First-principles data

formula; space group; method; remark; energy of formation [eV/atom]
intermetallic Ba2SnBi2; P4/mbm; GGA-PBEsol; -; -0.74
intermetallic PdAg4Zn5; P4/mmm; GGA-PBEsol; -; -0.16
As3 Cd3 Pb1 Sb3 Sn2; Cm; r2SCAN meta-GGA; -; -0.09
cadmium zinc lead arsenide CdZnPb2As4; I-4; r2SCAN meta-GGA; -; -0.10
intermetallic Cs2K3CuBi2; R3m; PET-OMat-S (machine-learned potential); -; -0.30
intermetallic Ni6Ag2SnPb11; Pm; SOGGA; doubtful: it includes the strain energy of another functional's geometry; 0.09
intermetallic ScTi3; Cmcm; r2SCAN meta-GGA; -; 0.06
CsCNSe; Pnma; HSE06 hybrid DFT; -; -0.40